Calculated properties

A surface Ta atom (bonded to 5 N, and to S of the adsorbate; 0.6 Å below the adsorbate-free surface's top heavy atom) beside intact adsorbed EtSH on adsorbate-free cubic-phase TaN(100) with structural distortion (surface coverage 0.65 nm⁻²) was studied in r2SCAN ΔSCF on r2SCAN+rVV10 geometries (remark: its lab check passed, but had no case like this; the thin slab distorts; the surface is metastable, as it has a lower form; the slab is probably too thin, so it may be 0.4 eV off; its calibration, in a metal, may not carry over), where its core-level Ta 4f7/2 binding energy (from the Fermi level, calibrated to one measured line) equals 23.89 eV.